Simulation summary

Compound & Space group & Case & Method & Remark & Result & experiment \\
\hline
monoclinic KLiTmF5 & P21/c & - & r²SCAN & - & K-projected mean phonon frequency 148 cm⁻¹; Li-projected mean phonon frequency 418 cm⁻¹; Tm-projected mean phonon frequency 145 cm⁻¹; F-projected mean phonon frequency 282 cm⁻¹ & - \\
kesterite-type Cu2ZnGeTe4 & - & - & r2SCAN+rVV10 & without LO-TO splitting & ω_max(Γ) 218 cm⁻¹ & - \\
rhombohedral HgCdTeSe & R3m & n-type carriers & r2SCAN + SOC & The undoped crystal's own electrons and holes change the coefficient by 10 μV/K or more up to 10¹⁸ per cm³ at 300 K, up to 10¹⁹ at 600 K and up to 10¹⁹ at 900 K, and the second set's often at heavier doping and lower temperature too. Those values hang on the overlap, and on giving electrons and holes the same relaxation time. r2SCAN can close a real gap. HSE06 gives these bands a gap of 0.10 eV & S at carrier concentration 1e+18 cm⁻³ and T = 600 K -43 μV K⁻¹; S at carrier concentration 1e+19 cm⁻³ and T = 600 K -86 μV K⁻¹; S at carrier concentration 1e+20 cm⁻³ and T = 600 K -42 μV K⁻¹ & - \\
tetragonal Na6PbO5 & I4mm & - & r²SCAN & - & per-axis rms displacement of Na atoms from equilibrium at 298 K 0.111 Å; per-axis rms displacement of Pb atoms from equilibrium at 298 K 0.072 Å; per-axis rms displacement of O atoms from equilibrium at 298 K 0.101 Å & - \\
Mg7FeSi4O16 & P-1 & - & r2SCAN+U & - & phonon free energy Fph(50 K) 86 meV/atom; phonon free energy Fph(100 K) 85 meV/atom; phonon free energy Fph(200 K) 80 meV/atom; phonon free energy Fph(298 K) 69 meV/atom; phonon free energy Fph(600 K) 2 meV/atom; phonon free energy Fph(1000 K) -139 meV/atom & - \\
orthorhombic WMoSe4 & Cmm2 & - & HSE06 + SOC & - & intrinsic electrical conductivity in the a direction divided by the relaxation time at 900 K 0.0015 ×10¹⁸ per Ω m s; intrinsic b-axis conductivity per unit relaxation time (σb/τ) at T = 900 K 0.0012 ×10¹⁸ per Ω m s; σcc/τ at zero doping and T = 900 K 0.0015 ×10¹⁸ per Ω m s & - \\
Cu4Ga3AlSe8 & P1 & - & r²SCAN & - & static εr 11.0 & - \\
orthorhombic Sr2La2O5 & Cmce & temp. 300 K & r²SCAN & - & phonon thermal conductivity (κph) 2.2 W/(m·K); isotope-pure lattice thermal conductivity (LTC) 2.2 W/(m·K); κL at 100 nm grain size 1.8 W/(m·K); lattice component of thermal diffusivity 0.94 mm²/s; CV per unit volume 2.29 MJ/(m³ K); anharmonic linewidth/frequency (heat-capacity-weighted, %) 4.7 & - \\
LaPtO3 & Pbcm & at 300 K & r²SCAN & - & phonon thermal conductivity (κph) 4.7 W/(m·K); isotope-pure lattice thermal conductivity (LTC) 4.8 W/(m·K); κL at 100 nm grain size 3.3 W/(m·K); lattice component of thermal diffusivity 2.1 mm²/s; CV per unit volume 2.26 MJ/(m³ K); anharmonic linewidth/frequency (heat-capacity-weighted, %) 2.4 & - \\
rhombohedral ZnInGaO4 & R3m & - & r²SCAN & - & Fröhlich coupling constant α for electrons 1.01; polaron binding energy for electrons 71 meV; polaron-renormalized electron effective mass 0.27 m_e; Fröhlich electron-phonon coupling parameter for holes 3.72; h⁺ polaron binding energy 269 meV; mean energy of the longitudinal polar phonons 69 meV & - \\
MnPdAsO6 & C2/c & at 600 K & r2SCAN+U & - & median vg of heat-carrying phonons along the κ_max direction 3.2 km s⁻¹; median phonon scattering time for heat-carrying modes in the direction of best heat conduction 3.8 ps & - \\
monoclinic NiPt3Si4 & P21/m & - & r²SCAN & - & αa (300 K) 10.0 ×10⁻⁶ K⁻¹; thermal expansion coefficient along the b axis at room temperature 4.2 ×10⁻⁶ K⁻¹; linear thermal expansion coefficient along the c axis at room temperature 14.3 ×10⁻⁶ K⁻¹ & - \\
rhombohedral ScGaO3 & R-3 & - & HSE06 & - & high-frequency relative permittivity 3.99; refraction index 2.00; birefringence Δn 0.053; sub-bandgap reflectance 0.111; electronic contribution to the polarizability 6.34 Å³ per formula unit & - \\
hexagonal CaLa4Si3O13 & P63 & temp. 300 K & r²SCAN & - & κL,a 1.9 W/(m·K); b-direction phonon thermal conductivity kph 1.9 W/(m·K); c-axis phonon thermal conductivity kph 1.8 W/(m·K) & CaLa4Si3O13 (P63/m): thermal conductivity 1.9 W/(m K) (single crystal, along a), thermal conductivity 1.9 W/(m K) (single crystal, along c) \\
orthorhombic CaLaCuSe2S & Cmcm & - & r2SCAN + SOC & - & intrinsic Seebeck coefficient along the a axis at 900 K -510 μV K⁻¹; undoped b-axis Seebeck coefficient at 900 K -242 μV K⁻¹; intrinsic Scc(900 K) -451 μV K⁻¹ & - \\
Ca2GaVO6 & P21/c & - & r²SCAN & - & maximum polar LO phonon wavenumber 758 cm⁻¹ & - \\